Simulation summary

compound & symmetry & system & functional & remark & result & measured \\
\hline
HfZrCTe & P63mc & neutral C interstitial, 32-atom cell & r²SCAN & - & N(E) within ~0.4 eV of EF 0.277 states/eV per atom & - \\
V5Ir & Cmmm & - & r²SCAN+rVV10 & - & atomic volume 13.1 Å^3/atom & - \\
HPbSeBr & C2/m & I atom occupying a Br lattice site, site fraction 1/6 & DD-RSH-CAM & - & computed largest gap near EF 2.748 eV; computed E_LUMO − E_HOMO 2.748 eV & - \\
Cs2UI4Br2 & I4/mmm & - & TPSSh & - & largest local magnetic moment (spin contribution) 2.110 μ_B & - \\
Cs2PbCrCl6 & I4/m & - & r²SCAN & - & N(E) within ~0.4 eV of EF 0.209 states/eV per atom; spin polarization ratio near the Fermi energy 100 %; largest local magnetic moment (spin contribution) 3.684 μ_B & - \\
MgAg3 & P63/mmc & (0001) surface, 9.5 Å film & BEEF-vdW & doubtful: it includes the strain energy of another functional's geometry & surface formation energy 0.77 J/m2 & - \\
Bi2Sr2O5 & Pnma & - & HSEsol & - & computed largest gap near EF 3.179 eV; computed E_LUMO − E_HOMO 3.179 eV & - \\
TiZrMg2N4 & P2/m & Ta atom occupying a Zr lattice site, site fraction 1/4 & GGA-PBEsol & - & computed largest gap near EF 0.539 eV; computed E_LUMO − E_HOMO 0.000 eV & - \\
WNb2 & - & film with its surfaces parallel to the (001) planes, ≈10-Å-thick layer & GGA-PBEsol & - & N(E) within ~0.2 eV of EF 1.321 states/eV per atom & - \\
AgSbTe2 & I4_1/amd & Ge atom occupying a Sb lattice site, site fraction 1/8 & GAM & - & computed E_LUMO − E_HOMO 0.000 eV & - \\
VTi3C2N2 & Cm & (010) face, 4.5 Å slab & r²SCAN+D3(BJ)-ATM & - & N(E) within ~0.2 eV of EF 0.404 states/eV per atom & - \\
Ca3Ir4Sn4 & I-42m & Cd substituting for Sn, 1 in 12 & GGA-PBEsol & - & N(E) within ~0.4 eV of EF 0.481 states/eV per atom & - \\
melilite-type MgBa2Ge2O7 & - & Sn atom occupying a Ge lattice site, site fraction 1/4 & mTASK & - & computed largest gap near EF 5.488 eV; computed E_LUMO − E_HOMO 5.488 eV & - \\
Fe3As & Pm-3m & (111) surface, 4.1 Å film & HSEsol & doubtful: it includes the strain energy of another functional's geometry & surface formation energy 1.53 J/m2 & - \\
Y2AgGe2 & P4/mbm & neutral Ag-on-Y antisite, 30-atom cell & GGA-PBEsol & - & N(E) within ~0.4 eV of EF 0.448 states/eV per atom & - \\
InCoRhHf & I-4m2 & Cu atom occupying a Rh lattice site, site fraction 1/8 & N12 & - & N(E) within ~0.4 eV of EF 0.592 states/eV per atom; total spin magnetic moment of the cell 0.033 μ_B; largest local magnetic moment (spin contribution) 0.889 μ_B & - \\
ScSbO4 & C2/c & neutral vacant O site (next to 2 Sb and 1 Sc), 24-atom supercell & DD-RSH-CAM & - & computed largest gap near EF 4.251 eV; computed E_LUMO − E_HOMO 4.251 eV & - \\
BaFe2H6 & - & (10-11) film, about 9 Å thick (on the ordered crystal's own axes) & HSE & - & magnetization M 0.59 μB per atom & - \\
SnTiZr & I4/mmm & (100) face, 4.0 Å slab & HSE & - & N(E) within ~0.2 eV of EF 0.535 states/eV per atom; spin polarization ratio near the Fermi energy 11.68 % & - \\
AgRhP2O8 & C2/m & - & r²SCAN-L & - & N(E) within ~0.4 eV of EF 0.476 states/eV per atom; spin polarization ratio near the Fermi energy -12.00 %; largest local magnetic moment (spin contribution) 0.323 μ_B & - \\
Sc5YN6 & P4/mmm & Hf atom occupying a Sc lattice site (site 2 of 3), site fraction 1/20 & MACE-MPA-0+D3(BJ) (machine-learned potential) & - & substitution energy E_sub -0.65 eV & - \\
FeMn4Ti5 & P4/mmm & - & WC & - & computed electronic band gap 0.00 eV & - \\
hP12-WB2 & P6_3/mmc & Fe atom occupying a W lattice site, site fraction 1/16 & HSE & - & substitution energy E_sub 1.05 eV & - \\
Ni3Pd3Co & R3m & - & r²SCAN & - & atomic volume 12.7 Å^3/atom & - \\
In4As3Sb & I-42m & Sn substituting for As (site 2 of 2), 1 in 12 & N12 & - & substitution energy E_sub 1.18 eV & - \\
Al3Ni2Rh & P4/mmm & Ag atom occupying a Ni lattice site, site fraction 1/8 & HSE & - & substitution energy E_sub 1.74 eV & - \\
Cu2MgSe2 & R-3m & (11-20) face, 15.7 Å slab & HSE & - & computed electronic band gap 1.49 eV & - \\
RbCa2Cl5 & Immm & neutral Cl vacancy (3-fold site), 32-atom cell, from the pure elements & SevenNet-l3i5+D3(BJ) (machine-learned potential) & - & formation energy 2.84 eV & - \\
CuPt6Hf & P4/mmm & neutral Cu-on-Pt antisite defect (next to 4 Hf and 8 Pt), relative to the pure elements, supercell of 32 atoms & PET-MAD-S 1.6 (machine-learned potential) & - & formation energy 0.52 eV & - \\
CuSbS2 & P-1 & - & HSE & - & computed largest gap near EF 1.899 eV; computed E_LUMO − E_HOMO 1.899 eV & CuSbS2 (Pnma): band gap 1.5 eV (direct, p-type) \\
Ni4CuAl3 & P4/mmm & (110) surface, 4.1 Å film & GGA-PBEsol & - & surface formation energy 1.87 J/m2 & - \\
Mg2Rh6C & Fm-3m & Ge substituting for C, 1 in 4 & PET-OMat-S (machine-learned potential) & - & substitution energy E_sub 1.31 eV & - \\